Computed values

AlClI3(a) → AlI3(a) + Cl(a) on NiAl(110)-Al/Ni
functional: rev-vdW-DF2
remark: this method puts whole depositions too far uphill; an adsorbate has partly split
surface reaction energy ΔE, each adsorbate in its own cell: 0.47 eV

fluorinated α-Al2O3(0001), with 15.3 bridging F per nm², band of the Al-F stretch of F bonded to two Al (mixed with the skeletal bend at Al bonded to three F and three O; motion of the slab's own bonds; 20 modes per cell), cell area 1.4 nm²
functional: r2SCAN+rVV10
remark: such values missed their lab check in r2SCAN+rVV10
lowest harmonic frequency in the band: 641 1/cm
highest harmonic frequency in the band: 710 1/cm

the aqueous cleavage of the Si-As bond of SiH2(OH)-AsH2 (a cluster model of arsenic-doped silicon) by HF, 3 further explicit waters, etchant at 1 mol/L, associative path
functional: ωB97M-V/C-PCM//B3LYP-D4
remark: this method missed its lab check
maximum Gibbs energy rise from the reactants or any minimum to a later transition state at 25 °C: 60.7 kJ mol⁻¹
log10(k_Eyring/s⁻¹) per bond at 25 °C with 1 mol/L etchant: 2.2

amorphous oxide with a metal composition of In:Ga:Zn = 3:1:2, O atom (bonded to 2 In and 1 Ga; 2.85 Å from the defect) at interstitial H (charge +1; as a hydroxyl; nearest metals Zn at 2.2 Å, Ga at 2.5 Å, Ga at 2.8 Å, Zn at 2.8 Å and In at 3.0 Å)
functional: HSE06 on r2SCAN geometries
remark: such values missed their lab check; a learned potential made the glass
nuclear quadrupole coupling constant C_Q of ¹⁷O: 4.50 MHz

gas-phase dissociation SnMe3(OiPr)⁺ → SnMe3⁺ + OiPr
functional: ωB97M-V//ωB97X-D3(BJ)
remark: not checked against measurements
reaction energy for dissociation at 0 K: 1.48 eV

amorphous In-Ga oxide (In:Ga = 3:1), O atom (bonded to 3 In at 2.06 to 2.11 Å) (the higher in coupling of 2 such), defect-free, quenched sample 2
functional: r2SCAN with semicore states
remark: such values missed their lab check; a learned potential made the glass
nuclear quadrupole coupling constant C_Q of ¹⁷O: 5.54 MHz

O in place of one Ru atom 2.1 Å below the Al/Ru-terminated RuAl(110) surface, O relaxes off the site
functional: r2SCAN+rVV10 on rescaled rev-vdW-DF2 geometries
remark: the same calculation in rev-vdW-DF2 missed its lab check on pure metals; the slab may have a lower magnetic state
substitution energy ΔE_sub (O reservoir: H2O gas minus H2, Ru reservoir: solid Ru): 1.83 eV
energy of segregation from the corresponding site 4.2 Å deep to this site (negative if favorable): -0.81 eV

rearranged F-containing amorphous HfO2 after replacement of 3.3 O/nm² with 2 F each, reaction O(surface) + F2(g) → 2 F(surface) + 1/2 O2(g), 1.20 nm² surface cell
functional: r2SCAN+rVV10
remark: not checked against measurements; a rebuilt layer, which a real surface needn't reach; one patch of a glass that a learned potential made; the slab may be too thin
avg. reaction energy, zero to current coverage: -4.83 eV